Relaxed structures from a DFT study of Zn on Al's site at the P core of the 30° Shockley partial in AlP (F-43m)

They can include metastable forms and reference structures, such as a clean host or a free molecule. Learned potentials proposed many of the starting structures, and made any amorphous part.

The defect in the dipole's cell (Al287P288Zn, net moment 1 μB), relaxed in r2SCAN:
576
Lattice="20.7067 -18.9869 0.9243 19.6401 18.9869 -0.847 0 0 15.4947" pbc="T T T"
P 12.066 9.08 -0.365
Al 14.317 9.862 -0.252
Al 27.742 9.875 -0.302
P 16.598 5.918 -0.202
P 23.32 5.913 -0.168
Al 18.836 6.699 -0.168
Al 25.545 6.705 -0.218
P 18.815 9.071 -0.183
P 25.519 9.071 -0.226
Al 21.052 9.858 -0.177
P 14.344 12.243 -0.23
Al 16.595 13.027 -0.155
Al 23.288 13.018 -0.172
P 21.158 2.752 -0.088
Al 23.381 3.545 -0.108
P 21.056 12.229 -0.143
P 16.658 15.402 -0.071
P 23.31 15.388 -0.098
Al 14.661 0.385 0.042
Al 21.275 0.384 0.032
Al 18.911 16.205 -0.047
P 12.521 -0.456 0.123
Al 25.942 -2.765 0.225
Al 12.562 -2.794 0.281
P 28.294 -6.708 0.371
P 30.56 -3.479 0.369
Al 10.362 -6.067 0.452
Al 30.54 -5.879 0.461
P 10.402 -3.75 0.462
P 8.103 -6.761 0.573
Al 5.888 -2.792 0.683
Al 32.831 -2.725 0.787
P 5.916 -0.412 0.83
Al 3.769 0.428 0.927
P 39.794 -0.405 1.016
Al 37.575 0.396 1.073
P 32.992 -0.363 1.154
P 4.086 2.784 1.16
Al 6.37 3.545 1.22
P 6.42 5.921 1.325
Al 33.312 3.623 1.413
P 33.353 5.982 1.453
Al 8.683 6.682 1.494
P 9.243 -0.597 1.626
P 11.025 2.706 1.594
P 31.086 2.92 1.571
P 13.212 5.912 1.642
Al 28.883 6.762 1.603
P 28.871 9.117 1.617
Al 10.941 9.892 1.55
Al 13.261 3.533 1.707
P 26.674 5.927 1.71
Al 15.457 6.699 1.72
P 15.447 9.076 1.697
Al 24.403 9.857 1.72
P 24.398 12.225 1.749
P 17.794 2.758 1.822
P 24.51 2.756 1.832
Al 20.026 3.543 1.838
Al 26.726 3.557 1.773
P 19.965 5.913 1.777
Al 22.198 6.7 1.769
P 22.171 9.07 1.757
Al 17.691 9.86 1.751
P 17.708 12.236 1.784
Al 19.949 13.026 1.802
P 29.005 -0.421 1.866
Al 24.641 0.388 1.949
P 20.001 15.4 1.883
Al 22.24 16.205 1.863
P 15.729 -0.399 2.028
P 22.423 -0.409 1.972
Al 11.364 0.368 1.959
Al 17.943 0.392 1.985
P 18.087 -16.217 2.12
Al 20.325 -15.417 2.084
P 20.327 -3.561 2.103
Al 15.848 -2.766 2.135
Al 22.559 -2.775 2.109
P 20.391 -13.045 2.163
Al 22.635 -12.257 2.172
Al 15.942 -12.232 2.222
P 15.943 -9.867 2.247
P 22.656 -9.883 2.2
Al 18.176 -9.083 2.203
Al 24.902 -9.1 2.243
P 18.152 -6.715 2.187
P 24.892 -6.725 2.216
Al 20.385 -5.929 2.171
P 13.638 -3.58 2.235
P 27.094 -3.562 2.196
Al 29.332 -2.741 2.235
Al 31.061 0.646 2.165
Al 13.678 -5.942 2.272
Al 27.136 -5.934 2.285
Al 9.229 -2.891 2.309
P 29.408 -9.911 2.381
Al 11.47 -9.104 2.379
P 11.456 -6.748 2.411
P 31.668 -6.7 2.426
Al 6.985 -5.977 2.52
Al 33.928 -5.941 2.623
P 7 -3.617 2.573
Al 7.247 0.386 2.63
P 33.982 -3.564 2.705
Al 36.253 -2.783 2.798
P 2.736 -0.406 2.872
Al 0.529 0.403 2.919
P 36.46 -0.414 2.992
Al 34.245 0.37 3.081
P 7.541 2.714 3.146
P 34.391 2.759 3.31
Al 32.241 6.753 3.411
Al 9.83 3.452 3.466
Al 30.031 3.682 3.548
P 9.817 5.853 3.459
P 29.996 6.028 3.533
P 12.065 9.076 3.509
Al 12.062 6.683 3.557
P 25.527 9.081 3.647
Al 14.315 9.862 3.623
Al 27.753 9.885 3.568
P 14.338 12.243 3.646
P 14.402 2.749 3.689
P 27.857 2.758 3.696
Al 16.649 3.537 3.74
P 16.592 5.911 3.672
P 23.327 5.917 3.704
Al 18.833 6.698 3.706
Al 25.553 6.713 3.651
P 18.816 9.071 3.69
Al 21.054 9.862 3.696
P 21.067 12.236 3.728
Al 16.589 13.025 3.722
Al 23.303 13.03 3.7
Al 27.964 0.374 3.84
P 21.165 2.755 3.783
Al 23.387 3.547 3.762
P 16.644 15.4 3.811
P 23.358 15.407 3.772
Al 18.894 16.202 3.831
P 19.095 -0.405 3.915
P 25.746 -0.408 3.913
Al 14.533 0.385 3.925
Al 21.308 0.388 3.902
P 21.429 -16.211 4.016
Al 23.681 -15.415 4.026
Al 19.204 -2.772 4.034
P 12.275 -0.411 4.042
Al 16.976 -15.42 4.071
P 17.041 -13.045 4.143
P 23.751 -13.042 4.113
Al 19.276 -12.251 4.108
P 19.291 -9.879 4.137
Al 21.53 -9.091 4.134
P 21.513 -6.72 4.115
Al 17.035 -5.931 4.127
Al 23.754 -5.937 4.14
P 16.983 -3.565 4.065
P 23.7 -3.567 4.066
Al 25.936 -2.77 4.101
Al 26.005 -12.261 4.175
P 26.035 -9.881 4.193
Al 14.831 -9.09 4.198
P 14.811 -6.729 4.191
P 28.298 -6.701 4.244
P 30.573 -3.463 4.233
Al 12.495 -2.773 4.151
P 12.604 -9.883 4.284
Al 28.286 -9.093 4.294
Al 10.31 -5.915 4.333
Al 30.544 -5.868 4.33
P 10.26 -3.514 4.348
P 8.097 -6.739 4.447
Al 5.961 -2.791 4.552
Al 32.866 -2.756 4.646
P 6.219 -0.415 4.649
Al 3.959 0.394 4.768
Al 31.128 0.644 4.771
P 39.746 -0.409 4.907
Al 37.537 0.399 4.965
P 4.118 2.765 5.023
P 33.195 -0.429 5.052
Al 6.387 3.536 5.08
P 6.428 5.916 5.186
Al 33.341 3.63 5.272
P 33.363 5.986 5.329
Al 8.688 6.68 5.362
Al 10.941 9.893 5.422
P 10.982 2.682 5.501
P 31.136 2.9 5.462
P 13.201 5.895 5.521
Al 28.881 6.767 5.484
P 28.871 9.122 5.494
Al 13.243 3.513 5.599
Al 26.725 3.558 5.618
P 19.967 5.914 5.648
P 26.673 5.929 5.581
Al 15.452 6.69 5.595
Al 22.199 6.7 5.639
P 15.444 9.068 5.569
P 22.17 9.069 5.629
Al 17.69 9.856 5.623
Al 24.402 9.855 5.592
P 24.394 12.221 5.627
P 17.801 2.758 5.693
P 24.51 2.757 5.704
Al 20.032 3.544 5.708
P 17.711 12.231 5.654
Al 19.952 13.026 5.672
P 20.008 15.4 5.747
Al 22.247 16.209 5.723
P 15.741 -0.407 5.834
P 29.194 -0.354 5.778
Al 17.954 0.391 5.822
Al 24.634 0.388 5.835
P 22.419 -0.409 5.86
P 18.078 -16.215 5.994
Al 20.317 -15.414 5.96
P 20.388 -13.041 6.038
Al 22.631 -12.248 6.047
Al 20.387 -5.93 6.048
P 20.329 -3.561 5.985
Al 15.853 -2.773 5.988
Al 22.56 -2.776 5.986
Al 15.95 -12.23 6.095
P 15.948 -9.866 6.128
P 22.657 -9.875 6.074
Al 18.179 -9.082 6.08
Al 24.904 -9.091 6.119
P 18.154 -6.714 6.067
P 24.901 -6.714 6.09
Al 13.683 -5.947 6.126
P 13.638 -3.582 6.063
P 27.121 -3.539 6.064
Al 29.363 -2.703 6.101
Al 11.24 0.37 6.057
Al 11.471 -9.108 6.22
P 11.459 -6.752 6.217
Al 27.147 -5.918 6.156
P 29.409 -9.913 6.25
P 31.666 -6.698 6.298
Al 6.981 -5.987 6.406
Al 9.202 -2.892 6.41
Al 33.926 -5.945 6.505
P 6.978 -3.629 6.485
P 33.976 -3.568 6.597
Al 36.245 -2.78 6.682
P 2.772 -0.399 6.675
Al 0.556 0.404 6.75
Al 7.12 0.415 6.719
P 36.436 -0.407 6.907
Al 34.232 0.427 6.995
P 7.506 2.752 7.041
P 9.209 -0.584 7.086
P 34.403 2.792 7.193
P 9.81 5.867 7.335
Al 32.238 6.766 7.28
Al 9.81 3.472 7.371
Al 30.011 3.638 7.392
P 30.006 5.996 7.402
Al 12.06 6.688 7.435
P 12.066 9.079 7.381
Al 27.743 9.875 7.443
P 16.599 5.92 7.546
Al 25.547 6.705 7.523
P 25.52 9.072 7.52
Al 14.319 9.858 7.497
P 14.346 12.238 7.519
P 14.429 2.755 7.563
P 27.832 2.785 7.567
Al 23.384 3.546 7.633
Al 16.663 3.551 7.612
P 23.321 5.915 7.578
Al 18.838 6.702 7.579
P 18.815 9.073 7.564
Al 21.053 9.859 7.57
P 21.057 12.23 7.603
Al 16.597 13.023 7.594
Al 23.289 13.019 7.575
P 23.311 15.39 7.649
Al 28.006 0.427 7.666
P 21.16 2.754 7.658
P 16.662 15.398 7.678
Al 18.915 16.204 7.702
P 19.059 -0.401 7.79
P 25.793 -0.399 7.773
Al 14.694 0.397 7.783
Al 21.281 0.385 7.776
P 21.439 -16.211 7.88
Al 23.691 -15.417 7.888
P 16.964 -3.558 7.94
P 23.712 -3.559 7.939
Al 19.19 -2.768 7.907
P 12.532 -0.446 7.861
Al 16.993 -15.411 7.952
P 17.047 -13.039 8.02
P 23.755 -13.044 7.977
Al 26.01 -12.27 8.043
Al 19.282 -12.247 7.984
P 19.296 -9.875 8.012
Al 21.534 -9.088 8.01
P 21.52 -6.716 7.99
Al 17.024 -5.926 8.001
Al 23.76 -5.932 8.013
Al 12.562 -2.817 8.022
Al 25.95 -2.765 7.967
P 26.036 -9.887 8.064
Al 14.821 -9.082 8.07
P 14.795 -6.718 8.065
P 28.295 -6.704 8.116
P 30.559 -3.473 8.111
P 12.585 -9.858 8.159
Al 28.286 -9.096 8.164
Al 10.364 -6.072 8.2
Al 30.54 -5.877 8.205
P 10.399 -3.75 8.208
P 8.104 -6.76 8.321
Al 5.889 -2.792 8.434
Al 32.833 -2.755 8.525
P 5.937 -0.41 8.573
Al 3.781 0.427 8.672
P 39.81 -0.407 8.771
Al 37.597 0.398 8.827
P 33.043 -0.384 8.897
P 4.089 2.784 8.906
Al 6.371 3.548 8.976
P 6.421 5.924 9.07
Al 33.345 3.635 9.154
P 33.357 5.989 9.199
Al 8.683 6.687 9.242
P 31.107 2.937 9.344
Al 28.88 6.768 9.345
Al 10.942 9.891 9.297
P 9.264 -0.589 9.362
P 11.027 2.708 9.352
P 13.213 5.915 9.392
P 15.448 9.076 9.446
P 28.871 9.122 9.365
Al 13.265 3.537 9.47
Al 26.717 3.565 9.508
P 19.965 5.915 9.523
P 26.672 5.933 9.456
Al 15.46 6.7 9.472
Al 22.197 6.703 9.514
P 22.172 9.072 9.503
Al 17.693 9.86 9.499
Al 24.403 9.86 9.465
P 17.711 12.235 9.532
P 24.4 12.227 9.496
P 17.796 2.759 9.571
P 24.507 2.758 9.577
Al 20.027 3.545 9.583
Al 19.952 13.026 9.55
P 20.005 15.4 9.632
Al 22.244 16.205 9.613
P 22.425 -0.407 9.719
P 29.048 -0.408 9.671
Al 11.385 0.372 9.74
Al 17.942 0.393 9.726
Al 24.642 0.391 9.689
Al 31.109 0.65 9.726
Al 20.334 -15.415 9.833
P 15.729 -0.398 9.77
P 18.097 -16.215 9.868
P 20.395 -13.043 9.912
Al 22.638 -12.255 9.921
P 22.658 -9.88 9.948
P 18.154 -6.713 9.936
Al 20.387 -5.928 9.919
P 20.329 -3.559 9.852
P 27.103 -3.554 9.943
Al 15.848 -2.765 9.878
Al 22.561 -2.774 9.856
Al 15.949 -12.228 9.968
P 15.945 -9.865 9.996
Al 18.178 -9.08 9.951
Al 24.904 -9.097 9.991
P 24.896 -6.721 9.964
Al 13.679 -5.94 10.015
Al 27.141 -5.931 10.031
P 13.637 -3.577 9.978
Al 29.348 -2.756 9.993
P 29.407 -9.908 10.124
Al 11.47 -9.099 10.126
Al 9.235 -2.889 10.065
P 11.456 -6.742 10.162
P 31.668 -6.7 10.171
Al 6.987 -5.974 10.269
P 7.004 -3.612 10.32
Al 33.93 -5.949 10.371
Al 7.257 0.398 10.382
P 33.984 -3.569 10.452
Al 36.257 -2.791 10.545
P 2.75 -0.406 10.619
P 36.468 -0.419 10.742
Al 0.542 0.403 10.67
Al 34.274 0.393 10.818
P 7.552 2.722 10.892
P 34.408 2.771 11.057
Al 9.849 3.465 11.247
P 9.817 5.866 11.199
Al 32.244 6.757 11.157
Al 29.998 3.702 11.292
P 29.994 6.039 11.278
Al 12.063 6.688 11.31
P 12.067 9.08 11.256
Al 27.752 9.892 11.314
P 14.404 2.751 11.442
P 27.835 2.775 11.444
P 16.594 5.912 11.422
P 23.324 5.92 11.45
Al 25.548 6.719 11.396
P 18.818 9.072 11.438
P 25.526 9.085 11.393
Al 14.317 9.864 11.373
Al 21.055 9.862 11.444
P 14.339 12.246 11.396
Al 23.305 13.031 11.449
P 21.16 2.756 11.529
Al 16.644 3.538 11.49
Al 23.38 3.551 11.506
Al 18.834 6.698 11.454
P 21.069 12.236 11.476
Al 16.591 13.024 11.47
P 23.361 15.407 11.521
Al 21.297 0.388 11.644
Al 27.929 0.4 11.598
P 16.645 15.4 11.56
Al 18.897 16.201 11.579
P 19.085 -0.404 11.66
P 25.734 -0.411 11.659
Al 14.513 0.38 11.668
P 21.434 -16.21 11.765
Al 16.996 -15.412 11.82
Al 23.686 -15.416 11.776
P 16.978 -3.562 11.813
P 23.7 -3.566 11.814
Al 19.199 -2.77 11.78
P 12.287 -0.4 11.782
P 17.044 -13.04 11.892
P 23.754 -13.043 11.86
Al 26.007 -12.262 11.925
Al 19.281 -12.248 11.856
P 19.292 -9.876 11.885
P 26.035 -9.882 11.94
Al 14.83 -9.085 11.945
Al 21.531 -9.09 11.882
P 14.807 -6.723 11.938
P 21.514 -6.718 11.864
Al 17.032 -5.927 11.874
Al 23.755 -5.937 11.888
Al 25.937 -2.774 11.85
Al 12.493 -2.738 11.891
P 12.603 -9.879 12.031
Al 28.287 -9.096 12.041
P 28.296 -6.704 11.992
P 30.57 -3.478 11.988
Al 10.309 -5.897 12.083
Al 30.544 -5.885 12.081
P 10.26 -3.498 12.105
P 8.099 -6.733 12.194
Al 5.966 -2.789 12.305
Al 32.856 -2.774 12.387
P 6.23 -0.415 12.398
Al 3.97 0.393 12.519
P 33.146 -0.418 12.747
P 39.745 -0.409 12.653
Al 37.537 0.401 12.718
Al 31.085 0.652 12.699
P 4.121 2.764 12.771
Al 6.392 3.531 12.831
P 6.432 5.913 12.933
Al 33.353 3.633 13.018
P 33.359 5.987 13.077
Al 8.692 6.68 13.11
P 10.976 2.687 13.227
P 31.123 2.921 13.192
Al 28.874 6.777 13.232
P 28.868 9.128 13.239
Al 10.943 9.891 13.171
Al 13.207 3.51 13.34
P 13.206 5.9 13.268
P 26.666 5.937 13.328
Al 15.45 6.693 13.343
P 15.447 9.072 13.317
Al 24.401 9.854 13.341
P 17.798 2.758 13.441
P 24.496 2.759 13.449
Al 26.704 3.57 13.374
P 19.966 5.913 13.396
Al 22.197 6.699 13.388
P 22.17 9.068 13.377
Al 17.691 9.858 13.372
P 17.712 12.233 13.402
P 24.393 12.218 13.375
Al 19.953 13.026 13.42
P 29.144 -0.374 13.523
Al 20.028 3.543 13.457
P 20.009 15.4 13.496
Al 22.248 16.209 13.471
P 15.73 -0.402 13.585
P 22.401 -0.411 13.602
Al 17.941 0.39 13.572
Al 24.609 0.391 13.579
P 18.081 -16.214 13.746
Al 20.321 -15.414 13.71
P 20.323 -3.561 13.731
Al 15.84 -2.766 13.736
Al 22.554 -2.777 13.734
P 20.389 -13.042 13.786
Al 15.949 -12.228 13.844
Al 22.633 -12.249 13.795
P 22.657 -9.875 13.822
Al 18.177 -9.081 13.828
P 18.15 -6.713 13.815
P 24.9 -6.716 13.838
Al 20.384 -5.93 13.796
P 13.628 -3.573 13.807
P 27.115 -3.542 13.816
Zn 11.23 0.375 13.802
P 15.944 -9.865 13.875
Al 24.904 -9.093 13.867
Al 13.678 -5.934 13.872
Al 27.146 -5.924 13.907
Al 29.362 -2.731 13.864
P 29.41 -9.912 13.998
Al 11.469 -9.102 13.967
P 11.458 -6.748 13.964
P 31.667 -6.7 14.049
Al 6.979 -5.986 14.154
P 6.98 -3.633 14.234
Al 9.197 -2.857 14.176
Al 33.924 -5.937 14.252
P 33.968 -3.555 14.346
Al 36.24 -2.778 14.428
P 2.769 -0.399 14.42
Al 0.555 0.403 14.496
Al 7.133 0.398 14.484
P 36.4 -0.403 14.639
Al 34.185 0.428 14.758
P 7.504 2.746 14.79
P 9.207 -0.576 14.855
P 34.389 2.792 14.943
Al 32.234 6.765 15.033
Al 9.817 3.466 15.08
P 9.808 5.868 15.085
P 29.999 6 15.141
Al 29.992 3.644 15.154
Al 12.057 6.687 15.176
P 14.419 2.749 15.301
P 27.816 2.785 15.306
Al 27.962 0.426 15.425
Al 16.649 3.546 15.357
P 19.052 -0.401 15.539
P 25.758 -0.402 15.507
P 21.438 -16.212 15.63
Al 23.692 -15.418 15.635
Al 16.984 -15.413 15.7
P 23.756 -13.045 15.724
Al 19.278 -12.249 15.731
P 21.517 -6.719 15.737
Al 17.02 -5.923 15.749
P 16.958 -3.556 15.686
P 23.705 -3.563 15.685
Al 19.185 -2.768 15.655
P 17.043 -13.041 15.768
Al 26.012 -12.273 15.789
P 19.294 -9.877 15.759
P 26.036 -9.89 15.812
Al 14.818 -9.079 15.819
Al 21.532 -9.09 15.757
P 14.79 -6.714 15.812
Al 23.757 -5.934 15.761
P 12.583 -9.859 15.905
Al 28.286 -9.1 15.913
